Calculated properties

As measured, NaAlSi2O6 (C2/c) has a thermal conductivity of 5.62 W/(m K) (jadeite, 298 K). jadeite (NaAlSi2O6) (C2/c) (temperature: 300) was studied in r2SCAN meta-GGA, where its max. principal κ_L (300 K, BTE, r2SCAN) equals 12.26 W/m-K, its mean κ_lat at room temperature with no phonon–isotope scattering (r2SCAN phonon BTE) equals 9.54 W/m-K, its 4-phonon to total scattering rate ratio for heat-carrying modes (phonon BTE, r2SCAN, 300 K) equals 8.1 %, its phonon MFP at 50% of cumulative κ_L at room temperature from the Boltzmann transport equation with r2SCAN equals 35.1 nm, its aa component of the lattice thermal conductivity tensor at room temperature (BTE with r2SCAN force constants) equals 8.07 W/m-K and its lattice thermal conductivity along the b axis at room temperature (BTE, r2SCAN) equals 8.24 W/m-K.

RbB2AsO6 (R-3) was studied in r2SCAN meta-GGA, where its max. principal κ_L (300 K, BTE, r2SCAN) equals 11.95 W/m-K.

ordered Cs2ZnSn0.5Ge0.5Te4 (P-1) was studied in r²SCAN+rVV10, where its max. principal κ_L (300 K, BTE, r2SCAN) equals 0.32 W/m-K.

Experimentally, CuAlO2 (R-3m) has a thermal conductivity of 3.5 W/(m K) (delafossite, 298 K). Within r2SCAN meta-GGA, delafossite copper aluminum dioxide (R-3m) (temperature: 300) is found to have a max. principal κ_L (300 K, BTE, r2SCAN) of 75.89 W/m-K, a mean κ_lat at room temperature with no phonon–isotope scattering (r2SCAN phonon BTE) of 63.84 W/m-K, a 4-phonon to total scattering rate ratio for heat-carrying modes (phonon BTE, r2SCAN, 300 K) of 8.9 %, a phonon MFP at 50% of cumulative κ_L at room temperature from the Boltzmann transport equation with r2SCAN of 83.6 nm, an aa component of the lattice thermal conductivity tensor at room temperature (BTE with r2SCAN force constants) of 56.45 W/m-K and a lattice thermal conductivity along the b axis at room temperature (BTE, r2SCAN) of 56.45 W/m-K.

Within r²SCAN+rVV10, BiGeTe3 (P-31m) (temperature: 300) is found to have a max. principal κ_L (300 K, BTE, r2SCAN) of 2.84 W/m-K, a mean κ_lat at room temperature with no phonon–isotope scattering (r2SCAN phonon BTE) of 2.22 W/m-K, a 4-phonon to total scattering rate ratio for heat-carrying modes (phonon BTE, r2SCAN, 300 K) of 8.5 %, a phonon MFP at 50% of cumulative κ_L at room temperature from the Boltzmann transport equation with r2SCAN of 53.7 nm, an aa component of the lattice thermal conductivity tensor at room temperature (BTE with r2SCAN force constants) of 2.84 W/m-K and a lattice thermal conductivity along the b axis at room temperature (BTE, r2SCAN) of 2.84 W/m-K.

Within r2SCAN meta-GGA, ZnAl2GeN4 (I-42m) (temperature: 300, grain: 20) is found to have a max. principal κ_L (300 K, BTE, r2SCAN) of 81.32 W/m-K, a mean κ_lat at room temperature with no phonon–isotope scattering (r2SCAN phonon BTE) of 86.69 W/m-K, a 4-phonon to total scattering rate ratio for heat-carrying modes (phonon BTE, r2SCAN, 300 K) of 2.5 %, a phonon MFP at 50% of cumulative κ_L at room temperature from the Boltzmann transport equation with r2SCAN of 328.1 nm, an aa component of the lattice thermal conductivity tensor at room temperature (BTE with r2SCAN force constants) of 81.32 W/m-K and a lattice thermal conductivity along the b axis at room temperature (BTE, r2SCAN) of 81.32 W/m-K.

Within r2SCAN meta-GGA, beta-lead(II) tellurite (temperature: 300) is found to have a max. principal κ_L (300 K, BTE, r2SCAN) of 0.81 W/m-K, a mean κ_lat at room temperature with no phonon–isotope scattering (r2SCAN phonon BTE) of 0.77 W/m-K, a 4-phonon to total scattering rate ratio for heat-carrying modes (phonon BTE, r2SCAN, 300 K) of 15.7 %, a phonon MFP at 50% of cumulative κ_L at room temperature from the Boltzmann transport equation with r2SCAN of 8.0 nm, an aa component of the lattice thermal conductivity tensor at room temperature (BTE with r2SCAN force constants) of 0.81 W/m-K and a lattice thermal conductivity along the b axis at room temperature (BTE, r2SCAN) of 0.81 W/m-K.

ordered AuIn0.25Ga0.75O2 (P6_3/mmc) (temperature: 300, grain: 50) was studied in r2SCAN meta-GGA, where its max. principal κ_L (300 K, BTE, r2SCAN) equals 15.27 W/m-K, its mean κ_lat at room temperature with no phonon–isotope scattering (r2SCAN phonon BTE) equals 12.35 W/m-K, its 4-phonon to total scattering rate ratio for heat-carrying modes (phonon BTE, r2SCAN, 300 K) equals 13.9 %, its phonon MFP at 50% of cumulative κ_L at room temperature from the Boltzmann transport equation with r2SCAN equals 84.8 nm, its aa component of the lattice thermal conductivity tensor at room temperature (BTE with r2SCAN force constants) equals 10.64 W/m-K and its lattice thermal conductivity along the b axis at room temperature (BTE, r2SCAN) equals 10.64 W/m-K.

Within r2SCAN meta-GGA, Li2WN2 (P6_3/mmc) (temperature: 300) is found to have a max. principal κ_L (300 K, BTE, r2SCAN) of 81.11 W/m-K, a mean κ_lat at room temperature with no phonon–isotope scattering (r2SCAN phonon BTE) of 61.53 W/m-K, a 4-phonon to total scattering rate ratio for heat-carrying modes (phonon BTE, r2SCAN, 300 K) of 3.7 %, a phonon MFP at 50% of cumulative κ_L at room temperature from the Boltzmann transport equation with r2SCAN of 111.2 nm, an aa component of the lattice thermal conductivity tensor at room temperature (BTE with r2SCAN force constants) of 81.11 W/m-K and a lattice thermal conductivity along the b axis at room temperature (BTE, r2SCAN) of 81.11 W/m-K.

Within r²SCAN+rVV10, ordered MgTe0.8S0.2 (I-4m2) is found to have a max. principal κ_L (300 K, BTE, r2SCAN) of 8.63 W/m-K and a Δκ_L/κ_L from natural to isotopically pure composition (r2SCAN+vdW, 300 K) of 3.8 %.

In experiments on AgGaTe2 (I-42d), the thermal conductivity is 1 W/(m K) (chalcopyrite, 300 K). Within r²SCAN+rVV10, chalcopyrite silver gallium ditelluride (temperature: 300) is found to have a max. principal κ_L (300 K, BTE, r2SCAN) of 1.58 W/m-K, a mean κ_lat at room temperature with no phonon–isotope scattering (r2SCAN phonon BTE) of 1.57 W/m-K, a 4-phonon to total scattering rate ratio for heat-carrying modes (phonon BTE, r2SCAN, 300 K) of 26.5 %, a phonon MFP at 50% of cumulative κ_L at room temperature from the Boltzmann transport equation with r2SCAN of 42.5 nm, an aa component of the lattice thermal conductivity tensor at room temperature (BTE with r2SCAN force constants) of 1.58 W/m-K and a lattice thermal conductivity along the b axis at room temperature (BTE, r2SCAN) of 1.58 W/m-K.

Within r2SCAN meta-GGA, Rb3Ba4AgHf2Zr2Nb4O24 (Cmm2) is found to have a max. principal κ_L (300 K, BTE, r2SCAN) of 3.00 W/m-K.

Within r2SCAN meta-GGA, ordered CaTa0.5Nb0.5O2F (Ima2) is found to have a max. principal κ_L (300 K, BTE, r2SCAN) of 18.37 W/m-K.

Within r2SCAN meta-GGA, Y2Bi4O8Te (P4/mmm) (temperature: 300) is found to have a max. principal κ_L (300 K, BTE, r2SCAN) of 4.14 W/m-K, a mean κ_lat at room temperature with no phonon–isotope scattering (r2SCAN phonon BTE) of 3.02 W/m-K, a 4-phonon to total scattering rate ratio for heat-carrying modes (phonon BTE, r2SCAN, 300 K) of 10.5 %, a phonon MFP at 50% of cumulative κ_L at room temperature from the Boltzmann transport equation with r2SCAN of 8.1 nm, an aa component of the lattice thermal conductivity tensor at room temperature (BTE with r2SCAN force constants) of 4.14 W/m-K and a lattice thermal conductivity along the b axis at room temperature (BTE, r2SCAN) of 4.14 W/m-K.

SrTiPd2Sb2 (I-42d) (temperature: 300) was studied in r2SCAN meta-GGA, where its max. principal κ_L (300 K, BTE, r2SCAN) equals 1.59 W/m-K, its mean κ_lat at room temperature with no phonon–isotope scattering (r2SCAN phonon BTE) equals 1.45 W/m-K, its 4-phonon to total scattering rate ratio for heat-carrying modes (phonon BTE, r2SCAN, 300 K) equals 12.0 %, its phonon MFP at 50% of cumulative κ_L at room temperature from the Boltzmann transport equation with r2SCAN equals 15.2 nm, its aa component of the lattice thermal conductivity tensor at room temperature (BTE with r2SCAN force constants) equals 1.36 W/m-K and its lattice thermal conductivity along the b axis at room temperature (BTE, r2SCAN) equals 1.36 W/m-K.

Within r2SCAN meta-GGA, Ga2AlO4 (C2/m) (temperature: 300) is found to have a max. principal κ_L (300 K, BTE, r2SCAN) of 32.23 W/m-K, a mean κ_lat at room temperature with no phonon–isotope scattering (r2SCAN phonon BTE) of 20.40 W/m-K, a 4-phonon to total scattering rate ratio for heat-carrying modes (phonon BTE, r2SCAN, 300 K) of 4.0 %, a phonon MFP at 50% of cumulative κ_L at room temperature from the Boltzmann transport equation with r2SCAN of 116.3 nm, an aa component of the lattice thermal conductivity tensor at room temperature (BTE with r2SCAN force constants) of 14.88 W/m-K and a lattice thermal conductivity along the b axis at room temperature (BTE, r2SCAN) of 32.23 W/m-K.

NaCaTi2W2FeCo3As6 (Pm) (temperature: 300) was studied in r2SCAN meta-GGA, where its max. principal κ_L (300 K, BTE, r2SCAN) equals 11.35 W/m-K, its mean κ_lat at room temperature with no phonon–isotope scattering (r2SCAN phonon BTE) equals 8.13 W/m-K, its 4-phonon to total scattering rate ratio for heat-carrying modes (phonon BTE, r2SCAN, 300 K) equals 3.7 %, its phonon MFP at 50% of cumulative κ_L at room temperature from the Boltzmann transport equation with r2SCAN equals 38.5 nm, its aa component of the lattice thermal conductivity tensor at room temperature (BTE with r2SCAN force constants) equals 10.44 W/m-K and its lattice thermal conductivity along the b axis at room temperature (BTE, r2SCAN) equals 11.35 W/m-K.

Cu2HgSiTe4 (I-4) (temperature: 300) was studied in r2SCAN meta-GGA, where its max. principal κ_L (300 K, BTE, r2SCAN) equals 1.89 W/m-K, its mean κ_lat at room temperature with no phonon–isotope scattering (r2SCAN phonon BTE) equals 1.83 W/m-K, its 4-phonon to total scattering rate ratio for heat-carrying modes (phonon BTE, r2SCAN, 300 K) equals 19.7 %, its phonon MFP at 50% of cumulative κ_L at room temperature from the Boltzmann transport equation with r2SCAN equals 86.1 nm, its aa component of the lattice thermal conductivity tensor at room temperature (BTE with r2SCAN force constants) equals 1.89 W/m-K and its lattice thermal conductivity along the b axis at room temperature (BTE, r2SCAN) equals 1.89 W/m-K.

Within r2SCAN meta-GGA, Li2LuYFe2H12 (P3m1) is found to have a max. principal κ_L (300 K, BTE, r2SCAN) of 7.22 W/m-K.

As measured, AlP (cubic, F-43m) has a thermal conductivity of 92 W/(m K). Within r²SCAN+rVV10, wurtzite aluminum monophosphide (temperature: 300) is found to have a max. principal κ_L (300 K, BTE, r2SCAN) of 97.01 W/m-K, a mean κ_lat at room temperature with no phonon–isotope scattering (r2SCAN phonon BTE) of 94.68 W/m-K, a 4-phonon to total scattering rate ratio for heat-carrying modes (phonon BTE, r2SCAN, 300 K) of 9.0 %, a phonon MFP at 50% of cumulative κ_L at room temperature from the Boltzmann transport equation with r2SCAN of 222.3 nm, an aa component of the lattice thermal conductivity tensor at room temperature (BTE with r2SCAN force constants) of 97.01 W/m-K and a lattice thermal conductivity along the b axis at room temperature (BTE, r2SCAN) of 97.01 W/m-K.

Within r2SCAN meta-GGA, Mg7Ge2Bi2 (P-4m2) (temperature: 300) is found to have a max. principal κ_L (300 K, BTE, r2SCAN) of 1.41 W/m-K, a mean κ_lat at room temperature with no phonon–isotope scattering (r2SCAN phonon BTE) of 1.27 W/m-K, a 4-phonon to total scattering rate ratio for heat-carrying modes (phonon BTE, r2SCAN, 300 K) of 7.2 %, a phonon MFP at 50% of cumulative κ_L at room temperature from the Boltzmann transport equation with r2SCAN of 41.6 nm, an aa component of the lattice thermal conductivity tensor at room temperature (BTE with r2SCAN force constants) of 1.41 W/m-K and a lattice thermal conductivity along the b axis at room temperature (BTE, r2SCAN) of 1.41 W/m-K.

Be3Si2O7 (R32) (temperature: 300) was studied in r2SCAN meta-GGA, where its max. principal κ_L (300 K, BTE, r2SCAN) equals 22.40 W/m-K, its mean κ_lat at room temperature with no phonon–isotope scattering (r2SCAN phonon BTE) equals 15.27 W/m-K, its 4-phonon to total scattering rate ratio for heat-carrying modes (phonon BTE, r2SCAN, 300 K) equals 9.0 %, its phonon MFP at 50% of cumulative κ_L at room temperature from the Boltzmann transport equation with r2SCAN equals 56.9 nm, its aa component of the lattice thermal conductivity tensor at room temperature (BTE with r2SCAN force constants) equals 11.67 W/m-K and its lattice thermal conductivity along the b axis at room temperature (BTE, r2SCAN) equals 11.67 W/m-K.

Within r2SCAN meta-GGA, AgCd2AlS4 (I-42m) is found to have a max. principal κ_L (300 K, BTE, r2SCAN) of 2.29 W/m-K.

LiAlS2 (I-42d) (temperature: 300) was studied in r2SCAN meta-GGA, where its max. principal κ_L (300 K, BTE, r2SCAN) equals 25.49 W/m-K, its mean κ_lat at room temperature with no phonon–isotope scattering (r2SCAN phonon BTE) equals 21.30 W/m-K, its 4-phonon to total scattering rate ratio for heat-carrying modes (phonon BTE, r2SCAN, 300 K) equals 11.2 %, its phonon MFP at 50% of cumulative κ_L at room temperature from the Boltzmann transport equation with r2SCAN equals 118.8 nm, its aa component of the lattice thermal conductivity tensor at room temperature (BTE with r2SCAN force constants) equals 18.71 W/m-K and its lattice thermal conductivity along the b axis at room temperature (BTE, r2SCAN) equals 18.71 W/m-K.

Within r²SCAN+rVV10, Cu2SiTe3 (Cc) is found to have a max. principal κ_L (300 K, BTE, r2SCAN) of 7.26 W/m-K.

CsCuGeSe3 (P222_1) was studied in r2SCAN meta-GGA, where its max. principal κ_L (300 K, BTE, r2SCAN) equals 1.53 W/m-K.

ordered Hf0.5Zr0.5O2 (Cmmm) (temperature: 300, grain: 20) was studied in r2SCAN meta-GGA, where its max. principal κ_L (300 K, BTE, r2SCAN) equals 27.52 W/m-K, its mean κ_lat at room temperature with no phonon–isotope scattering (r2SCAN phonon BTE) equals 20.05 W/m-K, its 4-phonon to total scattering rate ratio for heat-carrying modes (phonon BTE, r2SCAN, 300 K) equals 6.0 %, its phonon MFP at 50% of cumulative κ_L at room temperature from the Boltzmann transport equation with r2SCAN equals 35.2 nm, its aa component of the lattice thermal conductivity tensor at room temperature (BTE with r2SCAN force constants) equals 15.19 W/m-K and its lattice thermal conductivity along the b axis at room temperature (BTE, r2SCAN) equals 16.86 W/m-K.

Within r2SCAN meta-GGA, BaSnTeO6 (P312) (temperature: 300) is found to have a max. principal κ_L (300 K, BTE, r2SCAN) of 8.06 W/m-K, a mean κ_lat at room temperature with no phonon–isotope scattering (r2SCAN phonon BTE) of 6.73 W/m-K, a 4-phonon to total scattering rate ratio for heat-carrying modes (phonon BTE, r2SCAN, 300 K) of 6.1 %, a phonon MFP at 50% of cumulative κ_L at room temperature from the Boltzmann transport equation with r2SCAN of 27.6 nm, an aa component of the lattice thermal conductivity tensor at room temperature (BTE with r2SCAN force constants) of 8.06 W/m-K and a lattice thermal conductivity along the b axis at room temperature (BTE, r2SCAN) of 8.06 W/m-K.

pyrite-type CdSe2 (Pa-3) was studied in r²SCAN+rVV10, where its max. principal κ_L (300 K, BTE, r2SCAN) equals 1.71 W/m-K.

Within r2SCAN meta-GGA, palladium diarsenide (PdAs2) (C2/c) (temperature: 300) is found to have a max. principal κ_L (300 K, BTE, r2SCAN) of 28.52 W/m-K, a mean κ_lat at room temperature with no phonon–isotope scattering (r2SCAN phonon BTE) of 22.05 W/m-K, a 4-phonon to total scattering rate ratio for heat-carrying modes (phonon BTE, r2SCAN, 300 K) of 11.0 %, a phonon MFP at 50% of cumulative κ_L at room temperature from the Boltzmann transport equation with r2SCAN of 134.5 nm, an aa component of the lattice thermal conductivity tensor at room temperature (BTE with r2SCAN force constants) of 15.93 W/m-K and a lattice thermal conductivity along the b axis at room temperature (BTE, r2SCAN) of 24.98 W/m-K.

CdAs (Pbca) (temperature: 300) was studied in r²SCAN+rVV10, where its max. principal κ_L (300 K, BTE, r2SCAN) equals 1.78 W/m-K, its mean κ_lat at room temperature with no phonon–isotope scattering (r2SCAN phonon BTE) equals 1.54 W/m-K, its 4-phonon to total scattering rate ratio for heat-carrying modes (phonon BTE, r2SCAN, 300 K) equals 14.9 %, its phonon MFP at 50% of cumulative κ_L at room temperature from the Boltzmann transport equation with r2SCAN equals 63.7 nm, its aa component of the lattice thermal conductivity tensor at room temperature (BTE with r2SCAN force constants) equals 1.31 W/m-K and its lattice thermal conductivity along the b axis at room temperature (BTE, r2SCAN) equals 1.50 W/m-K.

Sr4PtAs2 (I-42d) (temperature: 300) was studied in r2SCAN meta-GGA, where its max. principal κ_L (300 K, BTE, r2SCAN) equals 1.20 W/m-K, its mean κ_lat at room temperature with no phonon–isotope scattering (r2SCAN phonon BTE) equals 1.07 W/m-K, its 4-phonon to total scattering rate ratio for heat-carrying modes (phonon BTE, r2SCAN, 300 K) equals 10.2 %, its phonon MFP at 50% of cumulative κ_L at room temperature from the Boltzmann transport equation with r2SCAN equals 5.6 nm, its aa component of the lattice thermal conductivity tensor at room temperature (BTE with r2SCAN force constants) equals 1.00 W/m-K and its lattice thermal conductivity along the b axis at room temperature (BTE, r2SCAN) equals 1.00 W/m-K.